Computed values

Q: What does LAK on r2SCAN geometries give for an In atom (bonded to 5 O at 2.07 to 2.27 Å) in amorphous InGaZnO₄ generated with a cooling rate of 3 K/ps (pristine, quenched model 1) (remark: such values missed their lab check, which had only other elements; a learned potential made the glass)?
A: The QCC C_Q for In-115 is 95 MHz.